- SrCa2ZnO4 (Cmcm): r2SCAN meta-GGA elastic modulus c11 221 GPa, elastic modulus c12 66.3 GPa, elastic modulus c13 56.2 GPa, elastic modulus c22 214 GPa, elastic modulus c23 54.4 GPa, elastic modulus c33 181 GPa